First-principles data

In₂SeS, sheet | r2SCAN+rVV10 (remark: doubtful: it includes the strain energy of another functional's geometry) | heat of formation -0.6 eV atom⁻¹
AgAuNbTaSc₂ in Cm, monoclinic, 2:2 superlattice | SevenNet-0 (machine-learned potential) | heat of formation -0.2 eV atom⁻¹
TiZrSr₂O₆ in P4/mmm, tetragonal, 1:1 superlattice | PBEsol+U (remark: doubtful) | hole effective mass mh* harmonically averaged over directions 1.367 m_0
ZnCoOTe in P3m1, trigonal | LAK | net magnetization 0.7 Bohr magnetons per atom
Ga₃Al₃P₂As₂Sb₂ in Pc, monoclinic, 2:2 superlattice | PBE | calculated Eg 1.0 eV
Cd₂MgCaCl₈ in P2/m, monoclinic, 1:1 superlattice | SevenNet-0+D3(BJ) (machine-learned potential) | Hill-averaged shear modulus GH 10.32 GPa | Young's modulus (Voigt–Reuss–Hill average) 26.60 GPa
Fe4Co2AgAu in Pmmm, 2 + 2 superlattice | EAM (force field) (remark: doubtful: it relaxed to a cell whose proportions differ from the given one's by over 8%) | cell volume per atom 13 Å³ per atom
Pd₂LaSb₂ in P4/nmm, tetragonal | PBE | unit cell dimension a 4.693 Å | lattice parameter c 10.56 Å | crystal density 8.496 g/cm3 | mean nearest-neighbor separation 2.818 Å | mean bond length at the Sb site for 4-fold coordination 2.688 Å [expt.: a = 4.568, c = 10.266 Å (CaBe2Ge2 type, polycrystal, x-ray diffraction)]
AlBN₂ in P3m1, trigonal | HSE06@PBE | calculated Eg 5.6 eV
Ni₂Pd₂SeSTe₂ in P3m1, trigonal, 1:1 superlattice | WC | mean density of states in a window of roughly ±0.4 eV centred on EF 0.612 states/eV per atom
Pb₂TeSe in P4/nmm, tetragonal | PBEsol | crystal density 8.318 g/cm3 | mean nearest-neighbor separation 3.064 Å | unit cell dimension a 4.444 Å | lattice parameter c 12.56 Å | mean bond length at the Te site for 6-fold coordination 3.176 Å
LiNaAs₂Se₄ in Cm, monoclinic, 1:1 superlattice | PBEsol | heat of formation -0.5 eV atom⁻¹
Zr₂GeSiO₈ in I-4, tetragonal | PBE | heat of formation -2.8 eV atom⁻¹
TiZrSi₂ in P2₁/m, monoclinic | LAK (remark: doubtful: it includes the strain energy of another functional's geometry) | heat of formation -0.8 eV atom⁻¹
Bi2Te3, sheet, two layers, turned 180°, Te over Te | LDA | valence band maximum below the vacuum level 5.3 eV
VGeSi in F222 | SevenNet-l3i5 (machine-learned potential) | Hill-averaged shear modulus GH 78.23 GPa | Young's modulus (Voigt–Reuss–Hill average) 203.8 GPa | highest Γ-point phonon frequency of the simulation cell 391.7 cm⁻¹
InSe, sheet, 2L, θ = 180°, Se-over-hollow registry | PBE+D3 | CBM depth below vacuum 4.6 eV
CsSnClIBr in P4/mmm, 2 + 2 superlattice | PBE | cell volume per atom 42 Å³ per atom
InBAl2Sb2AsP in Pm, 2 + 2 superlattice | PBEsol | crystal density 4.665 g/cm3 | mean nearest-neighbor separation 2.356 Å | unit cell dimension a 5.769 Å | b lattice parameter 3.992 Å | lattice parameter c 16.35 Å | β (conventional cell) 90.01 °
SnSi in R-3m, rhombohedral | PBE | heat of formation 0.2 eV atom⁻¹
PbFCl-type BaFBr | PET-MAD-S 1.6 (machine-learned potential) | heat of formation -3.5 eV atom⁻¹
Al₂GaInAs₃Sb in P2₁, monoclinic, 2:2 superlattice | PBEsol | mean bond length at the Ga site for 4-fold coordination 2.529 Å | mean bond length at the In site for 4-fold coordination 2.656 Å
ZrS₂, sheet | PBE+D3(BJ) | calculated Eg 1.1 eV
PtClBr, sheet, two layers, parallel, Br over Cl | PW91 (remark: doubtful) | workfunction 5.3 eV